DFT results

Y₆C₂NO₃ (space group C2/m, no. 12) / GGA-PBEsol / density of states within about 0.4 eV of the Fermi energy: 0.135 states/eV per atom
YSc2Rh3Ni6 (space group C2/m) / r2SCAN meta-GGA / density of states within about 0.4 eV of the Fermi energy: 0.748 states/eV per atom / spin polarisation of the electronic states near the Fermi level: -39.44 % / ω_max(Γ) of the simulation cell: 269.4 cm^-1 / largest local magnetic moment (spin contribution): 0.587 Bohr magnetons / E_mix (ref. ScRhNi₂ and YRhNi₂, both P4/mmm): 7.194 meV per atom
Ag₅F₄Br (space group I4/m, no. 87) / DFT-LDA / density of states within about 0.4 eV of the Fermi energy: 0.243 states/eV per atom
Hf₂ZrIr₆Pt₃ (space group C2/m, no. 12) / DFT-LDA / density of states within about 0.4 eV of the Fermi energy: 0.537 states/eV per atom
Ti3WAl2 (space group P4/mmm) / r2SCAN meta-GGA / density of states within about 0.4 eV of the Fermi energy: 0.650 states/eV per atom
Sn₄PbGeSi₂ (space group I4̄, no. 82) / DFT-LDA / density of states within about 0.4 eV of the Fermi energy: 0.053 states/eV per atom / modulus of rigidity (Hill average): 35.51 GPa / modulus of elasticity (Hill average): 87.73 GPa / ω_max(Γ) of the simulation cell: 348.0 cm^-1 / E_mix (ref. Sn₂GeSi and Sn₂PbSi, both I4̄2d): 10.60 meV per atom / Poisson's ratio from the Hill-averaged bulk and shear moduli: 0.235
ZrTiAl2 (space group P4/mmm) / DFT-LDA / density of states within about 0.4 eV of the Fermi energy: 0.827 states/eV per atom
FeNi₅Ga₂ (space group I4/mmm, no. 139) / DFT-LDA / density of states within about 0.4 eV of the Fermi energy: 1.004 states/eV per atom / spin polarisation of the electronic states near the Fermi level: -47.76 % / largest local magnetic moment (spin contribution): 2.401 Bohr magnetons
Ta3Mo2WB6 (space group C2) / GGA-PBEsol / density of states within about 0.4 eV of the Fermi energy: 0.343 states/eV per atom / modulus of rigidity (Hill average): 209.4 GPa / modulus of elasticity (Hill average): 515.6 GPa / ω_max(Γ) of the simulation cell: 692.4 cm^-1 / E_mix (ref. TaMoB₂ and TaWB₂, both Amm2): -1.414 meV per atom / Poisson's ratio from the Hill-averaged bulk and shear moduli: 0.232
Zr₂Co (space group I4/mcm, no. 140) / GGA-PBEsol / density of states within about 0.4 eV of the Fermi energy: 1.170 states/eV per atom
ZrTi₂N₃ (space group R32, no. 155) / optB88-vdW / density of states within about 0.4 eV of the Fermi energy: 0.370 states/eV per atom
La2Pt2SbAs (space group C2/m) / HSE06 hybrid DFT / density of states within about 0.4 eV of the Fermi energy: 0.282 states/eV per atom
Sr₂AgAuPSb (space group Cm, no. 8) / HSE06 hybrid DFT (remark: doubtful) / density of states within about 0.4 eV of the Fermi energy: 0.045 states/eV per atom
Hf₂Zr₃VN₆ (space group P6̄2m, no. 189) / TM / density of states within about 0.4 eV of the Fermi energy: 0.338 states/eV per atom / spin polarisation of the electronic states near the Fermi level: 7.53 % / largest local magnetic moment (spin contribution): 0.986 Bohr magnetons
Ba6InGaO10 (space group I-42m), +1.5% biaxial strain in the (001) plane / HSE06 hybrid DFT / density of states within about 0.4 eV of the Fermi energy: 0.806 states/eV per atom / elastic strain energy: 2.561 meV per atom / mean biaxial stress (tension positive): 1.450 GPa
Sn5Ge4Si (space group I-4) / r2SCAN meta-GGA / density of states within about 0.4 eV of the Fermi energy: 0.029 states/eV per atom / ω_max(Γ) of the simulation cell: 329.2 cm^-1 / E_mix (ref. Ge₉Si and Sn₉Si, both I4̄): 32.20 meV per atom
LaGdLu2Co4Si4 (space group Imm2) / LDA+U / density of states within about 0.4 eV of the Fermi energy: 0.817 states/eV per atom / spin polarisation of the electronic states near the Fermi level: 5.04 % / largest local magnetic moment (spin contribution): 6.955 Bohr magnetons
ZrTiN₂ (space group C2/m, no. 12) / r²SCAN+rVV10 / density of states within about 0.4 eV of the Fermi energy: 0.384 states/eV per atom
MoSnPb (space group Ima2) / r²SCAN+SOC / density of states within about 0.4 eV of the Fermi energy: 0.493 states/eV per atom / E_mix (ref. MoSn₂ and MoPb₂, both I4/mcm): 16.02 meV per atom
CrMoSi₄C₆ (space group P3m1, no. 156) / BLYP / density of states within about 0.4 eV of the Fermi energy: 0.266 states/eV per atom / spin polarisation of the electronic states near the Fermi level: 10.71 % / largest local magnetic moment (spin contribution): 1.988 Bohr magnetons
La₂Sc₃P₄As (space group Imm2, no. 44) / r2SCAN meta-GGA / density of states within about 0.4 eV of the Fermi energy: 0.116 states/eV per atom / ω_max(Γ) of the simulation cell: 324.6 cm^-1 / E_mix (ref. La₅P₄As and Sc₅P₄As, both Immm): 134.6 meV per atom
La₂HfZn₃In₆ (space group C2/m, no. 12) / GGA-PBEsol / density of states within about 0.4 eV of the Fermi energy: 0.428 states/eV per atom / modulus of rigidity (Hill average): 39.80 GPa / modulus of elasticity (Hill average): 100.1 GPa / ω_max(Γ) of the simulation cell: 181.1 cm^-1 / E_mix (ref. HfZnIn₂ and LaZnIn₂, both P4/mmm): 13.42 meV per atom / Poisson's ratio from the Hill-averaged bulk and shear moduli: 0.258
YB (space group P2₁/m, no. 11) / DFT-LDA / density of states within about 0.4 eV of the Fermi energy: 0.680 states/eV per atom
RuNi₃Si₈ (space group Pm3̄m, no. 221), +2.4% isotropic strain within the (001) plane / MS-B86bl / density of states within about 0.4 eV of the Fermi energy: 0.236 states/eV per atom